First-principles data

| crystal | symmetry | system | functional | remark | result |
|---|---|---|---|---|---|
| single Na atom on freestanding h-BN monolayer with a 21.8° tilt grain boundary of pentagon-heptagon (5-7) pairs containing N-N bonds | - | - | r2SCAN+rVV10 | not checked against measurements | ΔE‡ for downward passage through the sheet, relative to the landing site on the upper face 5.21 eV; Eb(bottom→top) through the sheet, referenced to the landing site 5.20 eV |
| 4H-SiC | P63mc | B on Si's site next to a vacancy of C, 4H polytype, charge 0, spin 1/2, on the hexagonal site of C and the quasi-cubic site of Si, about Cs symmetry | DD-PBE0 on HSE06 geometries | - | total spin-up minus spin-down population of the B atoms 0.00 electrons; total spin-up minus spin-down population of the C atoms 0.26 electrons; total spin-up minus spin-down population of the Si atoms 0.73 electrons |
| MeSO3H adsorbed on amorphous HfO2 with 6.7 OH per nm² | - | molecularly adsorbed at 0.84 per nm² | r2SCAN+rVV10 | not checked against measurements; one small patch, and a learned potential made the glass; at best metastable, as a reacted form is lower in r2SCAN+rVV10 | adsorption energy (negative if bound) -1.21 eV |
| InGaZnO4 (R3m) containing 3.1×10²¹ cm⁻³ of Se_O defects (6.25% of O sites) | - | crystal with Ga and Zn in separate layers, periodic array of neutral dopants, site beside 1 Ga and 3 Zn, at the undoped r2SCAN lattice, site symmetry 3m, no spin-orbit coupling | DFT (r2SCAN) | not checked against measurements; another form is close in energy, and other methods may prefer it | free carriers per dopant in the host bands 0.00 |
| interstitial H near the interface of SiO2 on Si0.75Ge0.25(110) strained to Si | - | 0.6 Å into the Si0.75Ge0.25 from interface 2, bonded to 2 Si at charge +1, bonded to 1 Si at charge -1 | HISS | one site in one model; the same calculation in HSE06 missed its lab check | effective electron correlation energy, U_eff, of the defect in charge state 0 -0.20 eV |
| bare Ru(0001) | - | (1-ethyl-1,4-cyclohexadiene)(ethylbenzene)ruthenium adsorbed, 1.01 nm² cell | r2SCAN+rVV10 | crowded by its periodic images; the adsorbed molecule has a nearly broken bond | interatomic distance of the closest molecule–surface ruthenium–ruthenium pair 2.38 angstrom; shortest distance from the molecule's C to the surface's Ru 2.14 angstrom; maximum adsorption-induced Ru–C bond stretching in the molecule 91 %; net Bader charge of the adsorbed molecule -0.54 e |
| metal–ferroelectric–metal stack (P4mm KNbO3 (001) film, TiC (001) electrodes, short-circuited) | - | 16 cation planes thick, ending in NbO2 below and KO above, rock-salt TiC strained to fit the film, abrupt single-domain model | LDA on r2SCAN+rVV10 geometries | not checked against measurements; the electrode is strained by up to 8.1% | [E(P↑) − E(P↓)]/A 0.08 J/m2 |
| (Zn, Ta) co-doped rutile TiO2 with 2 Zn and 4 Ta on Ti sites in 12 formula units | - | lowest arrangement found, stress-free, space group Cmm2, the ideal rutile cell's axes a ≤ b | PBEsol on r2SCAN+rVV10 geometries | this method missed its lab check | electronic contribution to the permittivity along a 6.34; bb component of the electronic dielectric tensor 6.34; high-frequency dielectric constant along c 6.68 |
| α-Al2O3 | R-3c | interstitial Ca, in the lowest form on its migration path | DFT (r2SCAN) | not checked against measurements | minimum principal component of the elastic dipole tensor, charge state +2, Fermi level at the valence band maximum (positive for expansion) 23.8 eV; middle of the three eigenvalues of the elastic dipole P, charge state q = +2, Fermi level pinned at the VBM, P > 0 for expansion 29.9 eV; highest elastic dipole principal value for the defect with charge +2, Fermi level at the top of the valence band (expansion positive) 54.8 eV |
| gaseous As(NMe2) | - | name: (dimethylamido)arsenic | CCSD(T)//ωB97X-D3(BJ) | not checked against measurements | VDE (anion) 0.87 eV |
| originally adsorbate-free Si(111) in the (2×2) adatom/rest-atom reconstruction, with 3.9 H nm⁻² added by adsorption | - | reaction H(g) → H(surface), 1.53 nm² slab cell | HSE06//r2SCAN+rVV10 | r2SCAN+rVV10 missed its lab check on metals | mean energy change of the reaction on going from zero to this coverage -3.23 eV |
| protonolysis reaction Zn(C2H5)2 + HN(CH3)2 → Zn(N(CH3)2)(C2H5) + C2H6 in the gas phase | - | - | ωB97X-D3(BJ) | - | entropy of reaction at 298 K and 1 bar -11.1 J/(mol K); change in zero-point energy on reaction -2.0 kJ mol⁻¹ |
| a-SiO2 with 4.1 Si-CH3 groups/nm² | - | etch step (*O)3Si(CH3) + HF(g) + NH3(g) → (*O)3SiF + CH4(g) + NH3(g) (HF replacing CH3, with NH3 as the proton's relay), at the silicon atom originally bound to oxygen at 1.62, 1.64 and 1.67 Å and to carbon at 1.85 Å, with the 1.85 Å bond being cleaved, 1.45 nm² slab model | HSE06-D3(BJ)//r2SCAN+rVV10 with a ωB97M-V cluster correction | r2SCAN+rVV10 missed its lab check on barriers; a lower path may exist; may include the release of crowding strain; one patch of a glass that a learned potential made; one site of one small amorphous model | energy barrier from the adsorbed reactants to the transition state 2.31 eV; TS energy relative to isolated reactants 1.29 eV; reverse activation barrier with respect to the adsorbed final state 3.37 eV |
| anatase TiO2 with 1 Hf for Ti in 8 formula units | - | (101) film at 0% biaxial strain, space group P-42m, the ideal anatase cell's axes | DFT-LDA | not checked against measurements | length of lattice vector a 3.767 angstrom; b-axis lattice constant 3.767 angstrom; c 9.617 angstrom; formula-unit volume 34.12 Å³ |
| antipolar orthorhombic (Pbca) HfO2 with Y on 3.12% of the cation sites and Nb on 3.12% of the cation sites | - | stress-free, one quasi-random Hf30YNbO64 cell | DFT (PBEsol) | not checked against measurements | calculated Eg (counting any defect levels) 3.21 eV |
| 2H-MoSe2 (P63/mmc) doped on the Mo site to Nb/(Nb + Mo) = 12.5% (2.0×10²¹ cm⁻³) | - | bulk layered material, ordered neutral dopants, lattice constants fixed at pristine r2SCAN+rVV10 values, SOC neglected | LAK on r2SCAN+rVV10 geometries | not checked against measurements | EV(doped) − EV(undoped) with the host cores aligned 0.188 eV; Bloch character retained by the valence band edge 92 %; niobium character of the valence band edge 9.5 %; valence-band-edge spin splitting ΔEv (minority − majority) 0.060 eV; shift of the conduction band minimum on doping, referenced to the host atomic cores 0.095 eV; spectral weight retained by the conduction band edge 93 % |